Relaxed structures from a DFT study of interstitial N at the coincidence interface of tetragonal MoSi2(110) with N-terminated wurtzite AlN(000-1)

They can include metastable forms and reference structures, such as a clean host or a free molecule. Learned potentials proposed many of the starting structures, and made any amorphous part.

A slab (Al36Mo27N37Si54, net moment 6.3 μB), relaxed in r2SCAN with the first 30 atoms held:
154
Lattice="9.0347 0 0 4.4959 7.8367 0 0 0 37.78" pbc="T T F"
N 1.298 1.207 13.974
N 8.833 3.816 14.021
N 7.306 6.453 14.024
N 4.281 1.218 14.091
N 7.326 1.229 14.098
N 2.79 3.796 14.084
N 5.795 3.817 14.109
N 4.314 6.432 14.093
N 10.301 6.428 14.138
Al 2.757 0.34 14.695
Al 8.858 0.356 14.735
Al 10.304 2.911 14.682
Al 5.811 0.359 14.801
Al 4.296 2.95 14.805
Al 7.338 2.995 14.759
Al 8.756 5.531 14.757
Al 5.85 5.563 14.759
Al 11.84 5.551 14.793
Si 12.154 7.495 17.202
Mo 0.936 0.997 17.265
Si 7.702 2.291 17.278
Si 9.954 3.616 17.256
Mo 7.682 4.904 17.3
Si 5.426 6.222 17.276
Si 9.951 6.218 17.268
Si 7.698 7.517 17.259
Mo 5.437 1.001 17.413
Si 3.211 2.314 17.371
Si 5.39 3.575 17.36
Mo 3.178 4.898 17.41
N 5.815 0.337 6.5
N 10.325 2.952 6.505
N 5.798 5.564 6.502
N 4.301 2.95 6.748
N 7.311 2.95 6.75
N 11.822 5.565 6.749
N 2.804 0.339 6.754
N 8.824 0.337 6.755
N 8.813 5.565 6.752
Al 4.383 1.169 7.102
Al 7.246 1.169 7.107
Al 1.295 1.293 7.095
Al 2.726 3.784 7.1
Al 8.888 3.782 7.097
Al 5.806 3.906 7.101
Al 4.364 6.392 7.106
Al 7.234 6.392 7.099
Al 10.318 6.519 7.108
N 1.294 1.206 9.038
N 4.314 1.214 9.042
N 7.317 1.212 9.046
N 2.803 3.83 9.041
N 5.807 3.82 9.04
N 8.812 3.826 9.039
N 4.29 6.432 9.046
N 7.308 6.433 9.039
N 10.322 6.437 9.047
Al 2.809 0.339 9.621
Al 8.819 0.335 9.634
Al 4.303 2.952 9.643
Al 7.31 2.951 9.641
Al 10.327 2.956 9.615
Al 5.799 5.561 9.637
Al 8.817 5.567 9.637
Al 5.815 0.338 9.658
Al 11.822 5.565 9.658
N 2.812 0.34 11.526
N 8.813 0.332 11.546
N 10.33 2.957 11.522
N 8.819 5.568 11.546
N 5.814 0.336 11.581
N 4.303 2.951 11.559
N 7.306 2.951 11.557
N 5.797 5.557 11.554
N 11.819 5.565 11.582
Al 1.296 1.209 12.087
Al 8.822 3.825 12.129
Al 7.309 6.438 12.132
Al 4.303 1.213 12.171
Al 7.32 1.215 12.183
Al 2.796 3.818 12.166
Al 5.803 3.821 12.177
Al 4.298 6.434 12.18
Al 10.311 6.432 12.21
Si 4.325 0.341 19.538
Si 8.852 0.349 19.48
Si 2.035 1.634 19.533
Si 6.562 1.638 19.539
Mo 8.825 2.95 19.544
Si 6.575 4.263 19.535
Si 11.086 4.261 19.535
Si 4.292 5.558 19.534
Si 8.802 5.552 19.5
Mo 6.557 6.869 19.543
Mo 4.304 2.948 19.616
Mo 11.078 6.871 19.57
Mo 0.924 0.99 21.812
Mo 5.445 0.991 21.833
Si 3.188 2.3 21.818
Si 7.711 2.302 21.802
Si 5.429 3.598 21.817
Si 9.935 3.594 21.797
Mo 3.172 4.91 21.827
Mo 7.693 4.911 21.818
Si 5.443 6.226 21.795
Si 9.957 6.223 21.793
Si 7.676 7.515 21.795
Si 12.19 7.517 21.79
Si 11.082 4.255 24.046
Si 4.288 5.552 24.048
Si 4.331 0.347 24.078
Si 8.844 0.35 24.057
Si 2.042 1.638 24.071
Si 6.556 1.637 24.086
Mo 8.824 2.94 24.085
Mo 4.307 2.95 24.088
Si 6.578 4.257 24.066
Si 8.806 5.552 24.069
Mo 6.561 6.878 24.072
Mo 11.074 6.867 24.08
Si 5.484 6.238 26.245
Si 9.94 3.59 26.346
Mo 3.155 4.896 26.306
Mo 7.694 4.91 26.326
Si 9.945 6.22 26.322
Si 12.189 7.53 26.317
Mo 0.937 0.994 26.36
Mo 5.445 1.001 26.363
Si 3.196 2.294 26.353
Si 7.708 2.307 26.379
Si 5.439 3.594 26.377
Si 7.692 7.521 26.375
Si 4.357 5.618 28.253
Si 8.805 0.354 28.601
Si 2.068 1.568 28.626
Mo 4.305 2.957 28.606
Mo 8.834 2.958 28.607
Si 11.011 4.332 28.579
Si 8.797 5.549 28.591
Mo 6.56 6.842 28.599
Mo 11.113 6.841 28.553
Si 4.38 0.288 28.716
Si 6.56 1.601 28.687
Si 6.629 4.28 28.693
Mo 4.5 5.229 30.514
Mo 2.327 3.124 30.654
Si 3.297 0.451 30.834
Mo 0.784 0.768 30.763
Si 6.03 2.886 30.76
N 4.311 3.183 30.83
Si 10.928 5.574 30.893
Si 12.054 7.599 30.879
Si 8.589 2.906 31.108
Si 6.585 6.328 31.135

A slab (Al36Mo27N36Si54, net moment 6.1 μB), relaxed in r2SCAN with the first 30 atoms held:
153
Lattice="9.0347 0 0 4.4959 7.8367 0 0 0 37.78" pbc="T T F"
N 1.298 1.207 13.974
N 8.833 3.816 14.021
N 7.306 6.453 14.024
N 4.281 1.218 14.091
N 7.326 1.229 14.098
N 2.79 3.796 14.084
N 5.795 3.817 14.109
N 4.314 6.432 14.093
N 10.301 6.428 14.138
Al 2.757 0.34 14.695
Al 8.858 0.356 14.735
Al 10.304 2.911 14.682
Al 5.811 0.359 14.801
Al 4.296 2.95 14.805
Al 7.338 2.995 14.759
Al 8.756 5.531 14.757
Al 5.85 5.563 14.759
Al 11.84 5.551 14.793
Si 12.154 7.495 17.202
Mo 0.936 0.997 17.265
Si 7.702 2.291 17.278
Si 9.954 3.616 17.256
Mo 7.682 4.904 17.3
Si 5.426 6.222 17.276
Si 9.951 6.218 17.268
Si 7.698 7.517 17.259
Mo 5.437 1.001 17.413
Si 3.211 2.314 17.371
Si 5.39 3.575 17.36
Mo 3.178 4.898 17.41
N 5.815 0.337 6.499
N 10.325 2.952 6.505
N 5.798 5.563 6.502
N 4.301 2.95 6.748
N 7.311 2.95 6.75
N 11.822 5.565 6.749
N 2.804 0.339 6.754
N 8.824 0.337 6.755
N 8.813 5.565 6.752
Al 4.383 1.169 7.102
Al 7.246 1.169 7.107
Al 1.295 1.293 7.095
Al 2.726 3.784 7.099
Al 8.888 3.782 7.097
Al 5.806 3.906 7.101
Al 4.364 6.392 7.106
Al 7.234 6.392 7.099
Al 10.318 6.519 7.108
N 1.294 1.206 9.038
N 4.314 1.214 9.042
N 7.317 1.212 9.046
N 2.803 3.83 9.041
N 5.807 3.82 9.04
N 8.812 3.826 9.038
N 4.29 6.432 9.046
N 7.308 6.433 9.039
N 10.322 6.437 9.047
Al 2.809 0.339 9.621
Al 8.819 0.335 9.634
Al 4.304 2.952 9.643
Al 7.31 2.951 9.641
Al 10.327 2.956 9.615
Al 5.799 5.561 9.637
Al 8.817 5.567 9.637
Al 5.815 0.338 9.658
Al 11.822 5.565 9.658
N 2.812 0.34 11.526
N 8.813 0.332 11.546
N 10.33 2.957 11.522
N 8.819 5.568 11.546
N 5.814 0.336 11.581
N 4.303 2.951 11.559
N 7.306 2.951 11.557
N 5.797 5.557 11.554
N 11.819 5.565 11.582
Al 1.296 1.209 12.087
Al 8.822 3.825 12.129
Al 7.309 6.438 12.132
Al 4.303 1.213 12.171
Al 7.32 1.215 12.183
Al 2.796 3.818 12.166
Al 5.803 3.821 12.177
Al 4.298 6.434 12.18
Al 10.311 6.432 12.21
Si 4.324 0.341 19.537
Si 8.852 0.349 19.479
Si 2.035 1.634 19.532
Si 6.563 1.639 19.538
Mo 8.826 2.95 19.546
Si 6.575 4.262 19.536
Si 11.087 4.261 19.536
Si 4.291 5.557 19.536
Si 8.802 5.552 19.501
Mo 6.556 6.869 19.543
Mo 4.305 2.948 19.616
Mo 11.077 6.87 19.569
Mo 0.924 0.989 21.814
Mo 5.446 0.991 21.831
Si 3.188 2.301 21.815
Si 7.713 2.303 21.801
Si 5.43 3.599 21.82
Si 9.939 3.597 21.801
Mo 3.171 4.909 21.829
Mo 7.693 4.91 21.819
Si 5.439 6.223 21.793
Si 9.958 6.221 21.795
Si 7.673 7.512 21.795
Si 12.19 7.515 21.789
Si 4.33 0.345 24.057
Si 8.844 0.346 24.057
Si 2.046 1.641 24.064
Si 6.563 1.641 24.072
Mo 8.827 2.949 24.084
Mo 4.307 2.957 24.085
Si 6.579 4.262 24.081
Si 11.088 4.257 24.072
Si 4.287 5.553 24.057
Si 8.804 5.551 24.071
Mo 6.556 6.869 24.072
Mo 11.073 6.86 24.082
Mo 0.933 1.009 26.326
Mo 5.452 0.996 26.324
Si 5.437 6.208 26.294
Si 9.942 6.219 26.329
Si 7.692 7.511 26.302
Si 12.189 7.525 26.32
Si 3.201 2.303 26.354
Si 7.718 2.308 26.362
Si 5.426 3.592 26.366
Si 9.931 3.591 26.37
Mo 3.166 4.903 26.365
Mo 7.695 4.888 26.366
Mo 6.525 6.883 28.438
Si 4.283 5.66 28.502
Mo 11.083 6.921 28.538
Si 4.368 0.291 28.579
Si 8.841 0.368 28.555
Si 2.091 1.531 28.561
Si 6.567 1.651 28.559
Mo 4.309 2.887 28.598
Si 10.974 4.36 28.576
Mo 8.839 2.975 28.688
Si 6.522 4.175 28.659
Si 8.775 5.607 28.689
Mo 2.42 2.951 30.562
Mo 5.289 5.291 30.641
Mo 1.118 0.511 30.704
Si 11.755 5.289 30.678
Si 12.477 7.407 30.697
Si 7.587 4.233 30.833
Si 7.478 6.605 30.78
Si 3.807 1.016 30.883
Si 9.137 2.669 31.332
